Calculated properties

Within r2SCAN+rVV10, interstitial As in h-BN (P63/mmc) (remark: the spin is unsure; a lower state may be missing) is found to have an unpaired electron count at charge +3 of 0.0, an unpaired electron count at charge +2 of 1, an unpaired electron count at charge +1 of 2, an unpaired electron count at charge 0 of 1, an unpaired electron count at charge -1 of 0.0 and an unpaired electron count at charge -2 of 1.
Within r2SCAN, the point defect N_O in magnesium aluminum oxide spinel (remark: the spin is unsure) is found to have an unpaired electron count at charge +4 of 1, an unpaired electron count at charge +3 of 0.0, an unpaired electron count at charge +2 of 1, an unpaired electron count at charge +1 of 2, an unpaired electron count at charge 0 of 1 and an unpaired electron count at charge -1 of 0.0.
Mn on Sn's site in rutile SnO2 (P42/mnm) was studied in r2SCAN, where its unpaired electron count at charge 0 equals 3 and its Mn local moment for q = 0 (PAW sphere) equals 2.88 μ_B.
Within r2SCAN, the point defect N_i in zinc(II) selenide (ZnSe) (remark: the spin is unsure; a lower state may be missing) is found to have an unpaired electron count at charge +1 of 2, an unpaired electron count at charge 0 of 1, an unpaired electron count at charge -1 of 0.0, a N local moment for q = +1 (PAW sphere) of 0.65 μ_B and a N local moment for q = 0 (PAW sphere) of 0.51 μ_B.
Within r2SCAN, the point defect Sb_Ca in cubic calcium fluoride (CaF2) (Fm-3m, #225) is found to have an unpaired electron count at charge +1 of 0.0, an unpaired electron count at charge -1 of 0.0, an unpaired electron count at charge -2 of 1 and an unpaired electron count at charge -3 of 0.0.
Within r2SCAN, the point defect B_O in tetragonal BTO (P4mm, #99) (Wyckoff 1b site, 2-fold coordinated by Ti, mean neighbour distance 2.05 Å) (remark: the perfect host is probably unstable at 0 K) is found to have an unpaired electron count at charge +5 of 0.0, an unpaired electron count at charge -2 of 1 and an unpaired electron count at charge -3 of 0.0.
The point defect As_O in bromellite (beryllia) was studied in r2SCAN (remark: the spin is unsure), where its unpaired electron count at charge +5 equals 0.0, its unpaired electron count at charge +3 equals 2, its unpaired electron count at charge +2 equals 3, its unpaired electron count at charge +1 equals 2, its unpaired electron count at charge 0 equals 1 and its unpaired electron count at charge -1 equals 0.0.
Ba on Ge's site in GeSi3 (P-4m2) (an ordered alloy) was studied in r2SCAN, where its unpaired electron count at charge 0 equals 0.0, its unpaired electron count at charge -1 equals 1 and its Ba local moment for q = -1 (PAW sphere) equals 0.01 μ_B.
The point defect Cr_Zn in zinc telluride (ZnTe) was studied in r2SCAN+rVV10, where its unpaired electron count at charge +1 equals 3, its unpaired electron count at charge 0 equals 4, its unpaired electron count at charge -1 equals 5, its Cr local moment for q = +1 (PAW sphere) equals 3.19 μ_B, its Cr local moment for q = 0 (PAW sphere) equals 3.43 μ_B and its Cr local moment for q = -1 (PAW sphere) equals 3.70 μ_B.
The point defect N_i in tetragonal perovskite PTO was studied in r2SCAN (remark: the spin is unsure; a lower state may be missing), where its unpaired electron count at charge +3 equals 0.0, its unpaired electron count at charge +1 equals 0.0, its unpaired electron count at charge 0 equals 1, its unpaired electron count at charge -1 equals 0.0 and its unpaired electron count at charge -3 equals 0.0.
Within r2SCAN, substitutional vanadium on the Y site in bixbyite yttria (Wyckoff position 24d, coordinated by 6 O at an average distance of 2.28 Å) is found to have an unpaired electron count at charge +2 of 0.0, an unpaired electron count at charge +1 of 1, an unpaired electron count at charge 0 of 2, an unpaired electron count at charge -1 of 3, a V local moment for q = +1 (PAW sphere) of 0.99 μ_B and a V local moment for q = 0 (PAW sphere) of 1.85 μ_B.
The point defect Ag_Si in 4H-silicon carbide (P6_3mc, #186) (Wyckoff 2b site, 4-fold coordinated by C, mean neighbour distance 1.89 Å) was studied in r2SCAN (remark: the spin is unsure), where its unpaired electron count at charge +1 equals 2, its unpaired electron count at charge 0 equals 3, its unpaired electron count at charge -1 equals 2, its unpaired electron count at charge -2 equals 1, its unpaired electron count at charge -3 equals 0.0 and its Ag local moment for q = 0 (PAW sphere) equals 0.45 μ_B.
Within r2SCAN, interstitial Pt in bixbyite In2O3 (Ia-3) (remark: the spin is unsure; a lower state may be missing) is found to have an unpaired electron count at charge +4 of 0.0, an unpaired electron count at charge +3 of 1, an unpaired electron count at charge +2 of 0.0 and a Pt local moment for q = +3 (PAW sphere) of 0.52 μ_B.
The point defect H_F in rhombohedral yttrium oxyfluoride (R-3m, #166) was studied in r2SCAN, where its unpaired electron count at charge +2 equals 0.0, its unpaired electron count at charge 0 equals 0.0, its unpaired electron count at charge -1 equals 1, its unpaired electron count at charge -2 equals 0.0 and its H local moment for q = -1 (PAW sphere) equals 0.00 μ_B.
Within r2SCAN, interstitial O in wurtzite AlN (P63mc) (remark: the spin is unsure; a lower state may be missing) is found to have an unpaired electron count at charge +1 of 1, an unpaired electron count at charge 0 of 0.0, an unpaired electron count at charge -2 of 0.0 and an O local moment for q = +1 (PAW sphere) of 0.09 μ_B.
In on Nb's site in B-Nb2O5 (C2/c) was studied in r2SCAN, where its unpaired electron count at charge 0 equals 0.0, its unpaired electron count at charge -1 equals 1 and its unpaired electron count at charge -2 equals 0.0.
Within r2SCAN, the point defect Ti_Al in monoclinic ordered Ga0.125Al0.875N (Cm, #8) (ordered alloy, Wyckoff position 4b, coordinated by 4 N at an average distance of 1.89 Å) (remark: the spin is unsure) is found to have an unpaired electron count at charge +1 of 0.0, an unpaired electron count at charge 0 of 1, an unpaired electron count at charge -1 of 2, a Ti local moment for q = 0 (PAW sphere) of 0.84 μ_B and a Ti local moment for q = -1 (PAW sphere) of 1.49 μ_B.
Within r2SCAN, the point defect H_O in baddeleyite-type hafnia (Wyckoff position 4e, coordinated by 3 Hf and 1 O at an average distance of 2.19 Å) is found to have an unpaired electron count at charge +1 of 0.0, an unpaired electron count at charge 0 of 1 and an unpaired electron count at charge -1 of 0.0.
The point defect Sn_Se in 2H-molybdenum diselenide was studied in r2SCAN+rVV10 (remark: the spin is unsure), where its unpaired electron count at charge 0 equals 2, its unpaired electron count at charge -1 equals 1, its unpaired electron count at charge -2 equals 0.0, its Sn local moment for q = 0 (PAW sphere) equals 0.18 μ_B and its Sn local moment for q = -1 (PAW sphere) equals 0.10 μ_B.
The point defect Cd_Zr in polar orthorhombic zirconium dioxide was studied in r2SCAN, where its unpaired electron count at charge 0 equals 0.0, its unpaired electron count at charge -1 equals 1, its unpaired electron count at charge -2 equals 0.0 and its Cd local moment for q = -1 (PAW sphere) equals 0.07 μ_B.
Within r2SCAN, the point defect As_Al in monoclinic ordered In0.125Al0.875N (Cm, #8) (atomically ordered alloy, substitution at the 2a Wyckoff site, 4 neighbouring N atoms, average site–N distance 1.91 Å) is found to have an unpaired electron count at charge +2 of 0.0, an unpaired electron count at charge 0 of 0.0, an unpaired electron count at charge -1 of 1, an unpaired electron count at charge -2 of 0.0 and an As local moment for q = -1 (PAW sphere) of 0.29 μ_B.
Ce on Pb's site in Pb2ZrTiO6 (R3m) (on the 3a site with 9 O neighbours at a mean 2.77 Å) was studied in r2SCAN, where its unpaired electron count at charge +2 equals 0.0, its unpaired electron count at charge +1 equals 1 and its Ce local moment for q = +1 (PAW sphere) equals 0.96 μ_B.
Within r2SCAN+rVV10, the point defect Ni_i in wurtzite cadmium selenide (P6_3mc, #186) (remark: a lower state may be missing) is found to have an unpaired electron count at charge +2 of 2, an unpaired electron count at charge +1 of 1, an unpaired electron count at charge 0 of 0.0, a Ni local moment for q = +2 (PAW sphere) of 1.33 μ_B and a Ni local moment for q = +1 (PAW sphere) of 0.84 μ_B.
Within r2SCAN, the point defect Ru_W in monoclinic tungsten(VI) oxide (WO3) (P2_1/c, #14) (remark: the spin is unsure; a lower state may be missing) is found to have an unpaired electron count at charge -4 of 0.0.